First-principles data

crystal; symmetry; case; theory; remark; result
FeV; Pm-3m; -3% biaxial strain in the (001) plane, other dimensions held; PBEsol; doubtful; strain-induced change in total energy 35.16 meV atom⁻¹
ordered GaP0.2As0.8; I-4m2; +1.6% biaxial strain in the (001) plane; r2SCAN; -; "strain-induced change in total energy 4.432 meV atom⁻¹; average in-plane stress (tensile positive) 1.955 GPa"
AlGa2NAs2; Imm2; +2.25% uniaxial strain along [100], other dimensions held; LDA; -; "strain-induced change in total energy 5.220 meV atom⁻¹; tension-positive uniaxial stress 4.253 GPa"
Pt3Au2; P-3m1; +1% biaxial strain in the (11-20) plane; EAM (force field); -; "strain-induced change in total energy 2.505 meV atom⁻¹; average in-plane stress (tensile positive) 2.375 GPa"
barium aluminate; C2; -1.2% uniaxial strain along [001]; PET-OMat-S (machine-learned potential); -; "strain-induced change in total energy 1.250 meV atom⁻¹; tension-positive uniaxial stress -1.997 GPa"
BeZnSe2; P3m1; -4.5% uniaxial strain along [0001]; PET-MAD-S 1.6 (machine-learned potential); -; "strain-induced change in total energy 18.57 meV atom⁻¹; tension-positive uniaxial stress -6.606 GPa"
Cd3HgZn2Te6; Cm; +1% biaxial strain in the (100) plane; r2SCAN; -; "strain-induced change in total energy 0.943 meV atom⁻¹; average in-plane stress (tensile positive) 0.455 GPa"
ordered Sn0.6Si0.3Ge0.1; R3m; -1% uniaxial strain along [11-20]; LDA; -; "strain-induced change in total energy 0.652 meV atom⁻¹; tension-positive uniaxial stress -0.860 GPa"
GeSi2; I-4m2; -3% biaxial strain in the (001) plane; PBEsol; -; "strain-induced change in total energy 19.77 meV atom⁻¹; average in-plane stress (tensile positive) -5.214 GPa"
ordered Sn0.25Ge0.75; P-4m2; +0.5% biaxial strain in the (001) plane; PET-OMAD-S (machine-learned potential); -; "strain-induced change in total energy 0.316 meV atom⁻¹; average in-plane stress (tensile positive) 0.403 GPa"
In4Ga2As3Sb3; P3m1; +0.5% uniaxial strain along [1-100]; HISS; -; "strain-induced change in total energy -0.062 meV atom⁻¹; tension-positive uniaxial stress 0.236 GPa"
Na4AuIBrCl; P2/m; +0.8% uniaxial strain along [001]; PBEsol; -; "strain-induced change in total energy 0.132 meV atom⁻¹; tension-positive uniaxial stress 0.200 GPa"
thortveitite-type indium germanate; -; +1.2% shear strain between [100] and [010]; MACE-MPA-0 (machine-learned potential); -; "strain-induced change in total energy 0.279 meV atom⁻¹; shear component of the stress tensor 0.554 GPa"
Tl2H2I3Br; Fmm2; -1% biaxial strain in the (001) plane; PBEsol; -; "strain-induced change in total energy 0.592 meV atom⁻¹; average in-plane stress (tensile positive) -0.316 GPa"
InGa2Al2As5; I-4m2; -3% uniaxial strain along [110]; GFN1-xTB (tight binding); -; "strain-induced change in total energy 3.096 meV atom⁻¹; tension-positive uniaxial stress -1.357 GPa"
Lu2BiAsO8; C2; -2.4% biaxial strain in the (001) plane; r2SCAN+rVV10; -; "strain-induced change in total energy 11.88 meV atom⁻¹; average in-plane stress (tensile positive) -6.935 GPa"
chalcopyrite copper gallium telluride; -; -0.75% uniaxial strain along [001]; MACE-MPA-0 (machine-learned potential); -; "strain-induced change in total energy 0.198 meV atom⁻¹; tension-positive uniaxial stress -0.304 GPa"
InGaNAs; R3m; -3% biaxial strain in the (0001) plane, other dimensions held; PBEsol; -; "strain-induced change in total energy 20.94 meV atom⁻¹; average in-plane stress (tensile positive) -6.252 GPa"
ordered W0.25Mo0.75Se2; P-6m2; +1.5% uniaxial strain along [11-20]; PET-OMAD-S+D3(BJ) (machine-learned potential); -; "strain-induced change in total energy 2.293 meV atom⁻¹; tension-positive uniaxial stress 2.582 GPa"
RbLiSnCl6; P312; +1.6% biaxial strain in the (0001) plane, other dimensions held; PET-OMat-S+D3(BJ) (machine-learned potential); -; "strain-induced change in total energy 1.884 meV atom⁻¹; average in-plane stress (tensile positive) 0.618 GPa"
Mg2ZnO3; Cc; -2.4% biaxial strain in the (001) plane; PBEsol; -; "strain-induced change in total energy 10.89 meV atom⁻¹; average in-plane stress (tensile positive) -6.269 GPa"
Zr2Si; I4/mcm; +0.8% biaxial strain in the (001) plane; PET-OMat-S (machine-learned potential); -; "strain-induced change in total energy 1.754 meV atom⁻¹; average in-plane stress (tensile positive) 1.832 GPa"
β-gallium selenide; -; -1.5% uniaxial strain along [1-100]; LDA; -; "strain-induced change in total energy 1.688 meV atom⁻¹; tension-positive uniaxial stress -1.409 GPa"
InAl4P5; Imm2; +6.75% shear strain between [100] and [001]; r2SCAN; -; "strain-induced change in total energy 18.83 meV atom⁻¹; shear component of the stress tensor 4.163 GPa"